Task: estimate the PBEsol result for tetragonal Ge₂C (space group I4₁/amd).
Answer: electronic DOS in a window of about ±0.4 eV centered on the Fermi energy 0.194 states/eV per atom

Task: estimate the HSE06 result for a S dopant on a N site (site 2 of 2) in triclinic Ta₂WCN₂ (space group P1) (1 in 12).
Answer: electronic DOS in a window of about ±0.4 eV centered on the Fermi energy 0.152 states/eV per atom

Task: estimate the LDA result for a neutral Rb monovacancy (site 3 of 3) in tetragonal FrRb₃Te₂ (space group P4̄m2) (24-atom cell) (remark: doubtful: the moment doesn't fit the electron count, so bands are partly filled on this k-mesh).
Answer: total spin moment ms of the cell 0.826 μB and maximum site-projected spin moment 0.076 μB

Task: estimate the PBEsol result for a neutral Cu vacancy (site 2 of 2) in Ba2Cu3O5 (space group Cmmm) (50-atom cell, from the pure elements).
Answer: defect formation energy 1.1 eV

Q: What does HISS give for V4O2H7F (space group P1)?
A: The net spin moment is 0.6 μB per atom.

Q: What does BLYP give for a (1 1 0)-oriented surface of tetragonal In₃Te (space group P4/mmm) (13.9 Å film) (remark: doubtful: it includes the strain energy of another functional's geometry)?
A: The surface formation energy is 0.0 J m⁻².

Task: estimate the HSE06 result for hexagonal Zr₂In (space group P6₃/mmc) (remark: doubtful: it includes the strain energy of another functional's geometry).
Answer: ΔHf -0.3 eV per atom

Q: What does HSE12s give for a (010) film of Sc2ZrNiAu2Al3 (about 12 Å thick ({10-10} on the underlying hexagonal axes))?
A: The electron work function is 3.9 eV.

Task: estimate the HSE06 result for the (11-20) surface of Ni3AuSn6 (space group R-3m) (8.5 Å film) (remark: doubtful: it includes the strain energy of another functional's geometry).
Answer: surface formation energy 0.8 J m⁻²

Task: estimate the PBEsol+D3 result for the (010) surface of La2SnO5 (space group Pbam) (9.7 Å film).
Answer: surface formation energy 1.7 J m⁻²

Q: What does HSE06 give for a (101̄0)-oriented surface of trigonal AuCu₂Sn₃ (space group P3̄m1) (3.6 Å film)?
A: The computed bandgap energy is 0.0 eV.

Task: estimate the PBEsol result for the (101) surface of Ti5Ru4Al (space group P4/mmm) (12.0 Å film).
Answer: electron work function 3.9 eV

Q: What does HSE12s give for a neutral Cu vacancy in YScCu (space group P4/nmm) (24-atom cell)?
A: The electronic DOS in a window of about ±0.4 eV centered on the Fermi energy is 0.893 states/eV per atom.

Q: What does MACE-MPA-0 (machine-learned potential) give for a Bi dopant on a Zn site in tetragonal BeZnSi₂P₄ (space group I4̄) (1 in 5)?
A: The substitution energy E_sub is 2.2 eV.

Q: What does HSE06 give for an O dopant on a N site (site 2 of 4) in trigonal ordered Ta₀.₂₅Nb₁.₇₅N (space group P3m1) (1 in 16)?
A: The substitution energy E_sub is 0.0 eV.

Task: estimate the PET-OMAD-S (machine-learned potential) result for V3Mo3Sb2 (space group R32).
Answer: ΔHf -0.2 eV per atom

Task: estimate the MACE-MPA-0 (machine-learned potential) result for rhombohedral Mn₃CrFe₃Co₄Si₅ (space group R3m).
Answer: Voigt–Reuss–Hill shear modulus 105.8 GPa, E_Hill 267.7 GPa, stiffness matrix element C11 361.8 GPa, stiffness matrix element C12 116.4 GPa, stiffness matrix element C13 90.36 GPa and stiffness matrix element C33 389.2 GPa

Q: What does PET-OMat-S (machine-learned potential) give for a (1 0 1)-oriented surface of tetragonal Sc₃RhAu₂ (space group P4/mmm) (9.4 Å film)?
A: The surface formation energy is 1.3 J m⁻².

Task: estimate the rVV10 result for a nanosheet of rhombohedral ZrSn₂Se₆ (space group R3̄) (1 layer).
Answer: ionization potential 6.2 eV

Task: estimate the r2SCAN result for Fe4Co3 (space group R-3m).
Answer: lattice parameter along the a axis 4.011 angstrom, lattice parameter c 17.22 angstrom, density 8.308 g/cm3, nearest-neighbor distance averaged over all atoms 2.438 angstrom and min. internuclear distance 2.429 angstrom

Q: What does HSE06 give for a neutral As-on-P antisite (site 2 of 7) in In7AlP7As (space group Pm) (32-atom cell)?
A: The computed largest gap near EF is 1.382 eV and the computed electronic gap between occupied and empty levels is 1.382 eV.

Q: What does HISS give for a (1 1 0)-oriented surface of monoclinic Sc₄SbBi₃ (space group P2/c) (10.6 Å film)?
A: The ionization potential is 4.4 eV.

Task: estimate the PBEsol result for In3P2As (space group P63mc).
Answer: ΔHf -0.2 eV per atom

Task: estimate the PBEsol result for a Sn dopant on a Mg site in tetragonal MgTiGa₂ (space group P4/mmm) (1 in 8).
Answer: substitution energy E_sub 0.7 eV